DFT results

Crystal	Space group	Case	Method	Remark	Result
rhombohedral TiBaO<sub>3</sub>	-	point defect Mo<sub>Ba</sub>	hybrid DFT (HSE06)	less sure for a partly filled d or f shell; a charge may not be stable; the host's gap is unsure	transition level above valence band (+3/+2) 2.49 eV; transition level below conduction band (+3/+2) 1.67 eV
amorphous mixed oxide of indium, gallium and zinc in the atomic proportions 1:1:4	-	Zn atom (bonded to 4 O at 1.92 to 2.06 Å), no defects, quench #6	LAK on r2SCAN geometries	such values missed their lab check; a learned potential made the glass	quadrupole coupling C_Q of ⁶⁷Zn 18.3 MHz
AuCu3-type Sn<sub>3</sub>Y	-	-	r2SCAN + SOC + Boltzmann transport	the same calculation in r2SCAN missed its lab check; the phonons aren't converged	phonon-limited resistivity at 295 K 33.7 μΩ cm; phonon-limited resistivity at 373 K 41.9 μΩ cm
gaseous YEt2(OH)	-	name: diethyl(hydroxo)yttrium	ωB97M-V without VV10//ωB97X-D3(BJ)	-	dipole moment 1.93 D
gas-phase ion-pair formation e⁻ + InMe2(NMe2) → InMe2⁻ + NMe2⁺ (rearranged) + e⁻	-	-	B2GP-PLYP-D3(BJ)//ωB97X-D3(BJ)	not checked against measurements	thermochemical threshold energy at 0 K 7.22 eV
zb-GaN:Li,Ta with Li on 12.5% and Ta on 12.5% of cation sites	-	no applied stress, one SQS realization with cell contents Ga<sub>36</sub>Li<sub>6</sub>Ta<sub>6</sub>N<sub>48</sub>	DFT (LDA)	the same calculation in HSE06 missed its lab check	computed band gap (counting any defect levels) 1.0 eV
wurtzite AlN	P63mc	Pd on Al's site, charge -1, spin 1, about Cs symmetry, nucleus: N with 4 Al at 1.90 to 1.91 Å, 3.04 Å from the atom with the most spin	r2SCAN on HSE06 geometries	-	quadrupole coupling eQVzz/h of ¹⁴N 0.15 MHz; net spin on the atom (in its Voronoi cell) 0.034 electrons
clean AlN(10-10)	-	neutral Sn atom on Al's site, 1.23 nm² cell	rev-vdW-DF2//r2SCAN+rVV10	r2SCAN+rVV10 missed its lab check; the reference's carrier lies at the surface, so it depends on that one's depth	segregation energy from the sixth atomic layer to the top atomic layer (negative if favourable) -2.76 eV; segregation energy from the sixth atomic layer to the second atomic layer (negative if favourable) -0.95 eV; segregation energy from the sixth atomic layer to the third atomic layer (negative if favourable) -0.47 eV; segregation energy from the sixth atomic layer to the fourth atomic layer (negative if favourable) -0.37 eV
SiHF<sub>3</sub>* → SiF<sub>3</sub>* + H* on Ir(100)	-	-	RPBE//rev-vdW-DF2	it probably has a faster way to split; no saddle was found on the path; a reactant or product has no intact minimum	energy of the proposed path's top relative to the gas-phase reactant 0.10 eV
a-Si:H (10% H, H<sub>12</sub>Si<sub>108</sub> cell)	-	reaction Si-Si + HBr → Si-Br + H-Si of one molecule with one Si-Si bond, reaction at one typical bond 2.31 Å long, with 4 Si around the attacked silicon and 4 Si around the outgoing one, whose remaining bonds lie 100°, 103° and 109° from the reacting bond	rev-vdW-DF2 on r2SCAN+rVV10 geometries	the same calculation in r2SCAN+rVV10 missed its lab check on reaction energies; a learned potential made the glass; other bonds change too; some cells of the glass have a lower form; the molecule splits at another bond first; the attacked bond doesn't fully break	reaction energy (from the free gas and the empty glass, negative if favourable) 1.81 eV
perovskite-phase SrZrO<sub>3</sub> with Y occupying 1 of the Zr sites and F occupying 1 of the O sites in 8 formula units	-	most favorable arrangement found, cell and ions relaxed, space group P1, referred to pseudo-cubic axes a ≤ b ≤ c	PBEsol on r2SCAN+rVV10 geometries	this method missed its lab check	optical permittivity along a 4.42; optical permittivity along b 4.53; optical permittivity along c 4.53
Ca-substituted InSb (F-43m, 3.12% Ca occupancy on the In site, 4.5×10²⁰ cm⁻³)	-	periodic doping, neutral charge state, lattice vectors held at pristine r2SCAN+rVV10 values, SOC off	HSE06 on r2SCAN geometries	not checked against measurements	dopant scattering potential for holes (rms matrix element times cell volume, between states 0.48 Å⁻¹ apart and 0.25 eV from the band edge) 50 eV Å³
hydroxylated m-HfO<sub>2</sub>(-111) surface with terminal OH, bridging OH and H<sub>2</sub>O coverages of 2.3, 2.3 and 2.3 nm⁻²	-	Cl atom (no bond to the surface; accepting 3 H bonds from O) of reacted SiCl4 (split into Cl3Si (on Hf and O) and Cl (with no bond to the surface)), coverage 0.76 × 10¹⁴ cm⁻²	HSE06 ΔSCF on r2SCAN+rVV10 geometries	its lab check passed, but had no case like this; other products may be lower	core-level Cl 2p3/2 binding energy (from the vacuum level of the adsorbate-free surface, calibrated to one measured line) 202.16 eV
amorphous In-Zn oxide (In:Zn = 5:1)	-	O atom (bonded to 3 In and 1 Zn; 3.42 Å from the defect) at an O vacancy (charge +2; the missing O was bonded to 1 In and 2 Zn; nearest metals Zn at 2.0 Å, Zn at 2.1 Å, In at 2.3 Å, Zn at 3.2 Å and In at 3.6 Å)	HSE06 on r2SCAN geometries	such values missed their lab check; a learned potential made the glass	quadrupole coupling C_Q of ¹⁷O 3.40 MHz
tetragonal (P42/nmc) ZrO2 with uncompensated vacancies on 1.56% of the O sites	-	clamped to the polar phase's (111) plane at +2% biaxial strain, in its own lowest orientation, Zr32O63 cell	DFT-PBEsol	the same calculation in r2SCAN+rVV10 missed its lab check	energy relative to the polar Pca21 film 18.5 meV per formula unit
Si-substituted InSb (F-43m, 1.56% Si occupancy on the Sb site, 2.3×10²⁰ cm⁻³)	-	periodic doping, neutral charge state, lattice vectors held at pristine r2SCAN+rVV10 values, SOC off	DFT (r2SCAN)	not checked against measurements	number of free holes per dopant 1